Simulation summary

Task: estimate the DFT-r2SCAN result for a Ga atom (bonded to 5 O; 3.99 Å from the defect) at interstitial H (charge +1; as a hydroxyl; nearest metals Ga at 2.4 Å, Ga at 2.4 Å, Ga at 3.0 Å, Ga at 3.1 Å and In at 3.4 Å) in amorphous indium gallium oxide with an atomic In:Ga ratio of 1:2 (remark: not checked against measurements; a learned potential made the glass; without the cell's charged background, about 0.2 eV higher per unit of positive charge; with the core hole its sign may differ).
Answer: initial-state contribution to the Ga 1s binding energy shift from the average over Ga atoms in the defect-free film -0.27 eV and initial-state chemical shift of the Ga 1s XPS binding energy from the same atom's defect-free value 0.00 eV

Task: estimate the DFT-r2SCAN result for an O atom (bonded to 3 In; 3.86 Å from the defect) at an O vacancy holding two H (charge +2; as one H on metal and a hydroxyl; the missing O was bonded to 2 In and 2 Zn; nearest metals Zn at 2.2 Å, In at 2.2 Å, Zn at 2.3 Å, In at 2.6 Å and In at 2.9 Å) in amorphous indium zinc oxide with an atomic In:Zn ratio of 2:1 (remark: not checked against measurements; a learned potential made the glass; includes a lasting rearrangement of the glass; without the cell's charged background, about 0.2 eV higher per unit of positive charge; with the core hole its sign may differ).
Answer: initial-state contribution to the O 1s binding energy shift from the average over O atoms in the defect-free film -0.12 eV and initial-state chemical shift of the O 1s XPS binding energy from the same atom's defect-free value 0.09 eV

Task: estimate the r²SCAN+rVV10 result for one H2O molecule in amorphous ZnSnO3 network (remark: not checked against measurements; a learned potential made the glass; for the intact gas, which may also react with the glass; may be too low, as a cell with no path isn't counted).
Answer: barrier to permeation (highest point of the easiest path through the glass, relative to the free gas, median from one cell) 2.55 eV and barrier to permeation with zero-point energy (highest point of the easiest path through the glass, relative to the free gas, median from one cell) 2.63 eV

Q: What does HSE06-D3//r²SCAN+rVV10 give for HfCp(NMe2)3 adsorbed on aminated monoclinic HfO2(001), with 3.8 bridging NH2 and 3.8 bridging OH per nm² (coverage 0.95 per nm², intact) (remark: not checked against measurements; the surface is metastable, as it has a lower form)?
A: The binding energy to the surface (negative if bound) is -1.29 eV.

Q: What does PBEsol on r²SCAN geometries give for Pt_i migration in orthorhombic TiSi2 (titanium disilicide) (space group Cmcm) (axes a < c < b) (remark: not checked against measurements)?
A: The activation energy for migration in the [100] direction is 2.58 eV, the migration barrier within the (010) plane is 2.69 eV, the upper bound on the 3D migration barrier is 3.71 eV and the solution energy at the highest saddle point, relative to bulk Pt is 4.01 eV.

Task: estimate the r²SCAN+rVV10 result for the etch step (*N)2SiF2 + Cl(g) → (*N)SiClF2 + *N• (Cl• breaking the Si-N back bond, from the Si side; once the site has reacted with 1 HF; the site also has a dative bond to *NH2) on β-Si3N4(0001) with 6.0 F and 6.0 NH per nm² (1.50 nm² cell) (remark: the saddle covers only a later part of the step; the saddle may be that of another motion; without the halogen atom's spin-orbit coupling).
Answer: ZPE correction to E_TS (referenced to separated reactants) -0.01 eV

Task: estimate the r²SCAN ΔSCF on r²SCAN+rVV10 geometries result for a surface O atom (bonded to 2 H and Al; donating 2 H bonds to O; level with the adsorbate-free surface's top heavy atom; O-Al 1.82 Å) beside reacted acetic acid (split into C2H3O2 (on Al) and H (on O)) on AlN(0001) with OH (θ = 3/4) and H2O (θ = 1/4) coadsorbed on separate top-layer Al atoms (coverage 1.00 × 10¹⁴ cm⁻²) (remark: its lab check passed, but had no case like this; the slab has an unscreened polarization field; the surface is metastable, as it has a lower form; the slab's own field lowers the top's lines by roughly 0.55 eV against the substrate's; other products may be lower).
Answer: O 1s BE (vs. E_vac of the adsorbate-free surface, one-point calibration to experiment) 537.88 eV

Task: estimate the DFT-r2SCAN result for the W-O pair (W on Ru's site and interstitial O) in Ru (space group P63/mmc) (96-site supercell).
Answer: W–O distance in the lowest-energy configuration found 1.92 Å